Y2AuGa (space group Amm2, orthorhombic) was studied in DFT-r2SCAN, where its plasma frequency equals 3.51 eV, its rms Fermi velocity equals 4.41 ×10⁵ m/s, its resistivity times mean free path equals 18.5 ×10⁻¹⁶ Ω m², its lowest plasma frequency equals 1.86 eV, its highest plasma frequency equals 5.29 eV and its resistivity times mean free path along best axis equals 8.81 ×10⁻¹⁶ Ω m².

Within DFT-r2SCAN, Ta3W2Cr (space group Cmmm, orthorhombic) is found to have a plasma frequency of 4.06 eV, a rms Fermi velocity of 3.68 ×10⁵ m/s, a resistivity times mean free path of 12.7 ×10⁻¹⁶ Ω m², a lowest plasma frequency of 3.64 eV, a highest plasma frequency of 4.73 eV and a resistivity times mean free path along best axis of 9.31 ×10⁻¹⁶ Ω m².

Within DFT-r2SCAN, La2IrSn (space group P2_1/m, monoclinic) is found to have a plasma frequency of 2.49 eV, a rms Fermi velocity of 2.93 ×10⁵ m/s, a resistivity times mean free path of 26.7 ×10⁻¹⁶ Ω m², a lowest plasma frequency of 1.81 eV, a highest plasma frequency of 3.30 eV and a resistivity times mean free path along best axis of 17.4 ×10⁻¹⁶ Ω m².

Within DFT-r2SCAN, LaPtSn (space group P-62m) is found to have a plasma frequency of 2.09 eV, a rms Fermi velocity of 3.90 ×10⁵ m/s, a resistivity times mean free path of 46.1 ×10⁻¹⁶ Ω m², a lowest plasma frequency of 1.66 eV, a highest plasma frequency of 2.77 eV and a resistivity times mean free path along best axis of 26.5 ×10⁻¹⁶ Ω m².

Cs2KNp2S7 (space group I4/mmm, tetragonal) was studied in r2SCAN+rVV10, where its plasma frequency equals 1.20 eV, its rms Fermi velocity equals 3.23 ×10⁵ m/s, its resistivity times mean free path equals 121 ×10⁻¹⁶ Ω m², its lowest plasma frequency equals 0.02 eV, its highest plasma frequency equals 1.47 eV and its resistivity times mean free path along best axis equals 81.0 ×10⁻¹⁶ Ω m².

Within DFT-r2SCAN, MnAgZn2 (space group P4/mmm, tetragonal) is found to have a plasma frequency of 5.71 eV, a rms Fermi velocity of 7.18 ×10⁵ m/s, a resistivity times mean free path of 11.8 ×10⁻¹⁶ Ω m², a lowest plasma frequency of 5.67 eV, a highest plasma frequency of 5.78 eV and a resistivity times mean free path along best axis of 11.6 ×10⁻¹⁶ Ω m².

Within DFT-r2SCAN, UCuAsN (space group P4/nmm, tetragonal) is found to have a plasma frequency of 1.60 eV, a rms Fermi velocity of 2.08 ×10⁵ m/s, a resistivity times mean free path of 47.7 ×10⁻¹⁶ Ω m², a lowest plasma frequency of 1.54 eV, a highest plasma frequency of 1.72 eV and a resistivity times mean free path along best axis of 39.5 ×10⁻¹⁶ Ω m².

Within DFT-r2SCAN, CrMn4Co10Ge5 (space group R-3m, rhombohedral) is found to have a plasma frequency of 3.13 eV, a rms Fermi velocity of 3.86 ×10⁵ m/s, a resistivity times mean free path of 21.2 ×10⁻¹⁶ Ω m², a lowest plasma frequency of 2.34 eV, a highest plasma frequency of 3.46 eV and a resistivity times mean free path along best axis of 17.2 ×10⁻¹⁶ Ω m².

Within DFT-r2SCAN, Y5Si2Bi (space group I4/mcm, tetragonal) is found to have a plasma frequency of 1.85 eV, a rms Fermi velocity of 2.28 ×10⁵ m/s, a resistivity times mean free path of 35.4 ×10⁻¹⁶ Ω m², a lowest plasma frequency of 1.74 eV, a highest plasma frequency of 2.06 eV and a resistivity times mean free path along best axis of 29.2 ×10⁻¹⁶ Ω m².

FeCoAl2 (space group P4/mmm, tetragonal) was studied in DFT-r2SCAN, where its plasma frequency equals 4.63 eV, its rms Fermi velocity equals 4.72 ×10⁵ m/s, its resistivity times mean free path equals 11.4 ×10⁻¹⁶ Ω m², its lowest plasma frequency equals 4.38 eV, its highest plasma frequency equals 5.09 eV and its resistivity times mean free path along best axis equals 8.99 ×10⁻¹⁶ Ω m².

La6Ru2Ag (space group C2/m) was studied in DFT-r2SCAN, where its plasma frequency equals 2.35 eV, its rms Fermi velocity equals 2.86 ×10⁵ m/s, its resistivity times mean free path equals 27.3 ×10⁻¹⁶ Ω m², its lowest plasma frequency equals 2.11 eV, its highest plasma frequency equals 2.68 eV and its resistivity times mean free path along best axis equals 22.9 ×10⁻¹⁶ Ω m².

Mn2Pd6Cu (space group Fmmm) was studied in DFT-r2SCAN, where its plasma frequency equals 5.64 eV, its rms Fermi velocity equals 6.35 ×10⁵ m/s, its resistivity times mean free path equals 10.9 ×10⁻¹⁶ Ω m², its lowest plasma frequency equals 5.41 eV, its highest plasma frequency equals 5.95 eV and its resistivity times mean free path along best axis equals 9.66 ×10⁻¹⁶ Ω m².